## otherwise clean germanium(001)-2×1, strained by −1.5% in-plane, reaction Cl* + H* → HCl(g) (recombinative desorption) at neighbouring atoms of two dimers in one row (Ge-Cl and Ge-H), 2.48 nm² surface cell
HSE06-D3(BJ)//r2SCAN+rVV10 results
remark: not checked against measurements
overall reaction energy, products separated: 1.69 eV
pre-desorption reaction energy (to adsorbed products): 1.29 eV
E_des (product): 0.40 eV

## reaction Al(C2H5)(Cp)* → Al(Cp)* + C2H5* on Al-terminated Al3Ta(110)
r2SCAN+rVV10//rev-vdW-DF2 results
remark: this method puts whole depositions too far uphill
reaction energy for separately adsorbed reactants and products: 0.26 eV